Crystal & System & Theory & Remark & Stable charge with the Fermi level at the VBM of 4H-SiC [e] & Stable charge with the Fermi level at the CBM of 4H-SiC [e] \\
\hline
substitutional Hf at the Si site near the interface between SiO2 and the polar faces of 4H-SiC & 2.5 Å into the amorphous SiO2 from interface 2, the C face, (000-1), of 4H-SiC against SiO2, at a site bonded to 1 C + 3 O & HISS & one site in one model; shallow levels aren't counted; includes a wider rearrangement of the stack; its rebonding leaves an atom further out short of a bond & 2 & -2 \\